- LiNbO3-type ZnSnO3, Co at an interstitial site: r2SCAN, against HSE06's band edges defect's deepest level, from the nearer band edge 1.01 eV
- La4Bi2Te [I-42d]: RPBE adsorption energy of OOH by RPBE 1.56 eV, adsorption energy of O less that of OOH by RPBE -4.60 eV
- Cu2ZnGeSe2S2 [Pmn2_1]: r2SCAN formation energy -0.5 eV per atom
- TaV2C [C222_1]: r2SCAN volume 13 Å³ per atom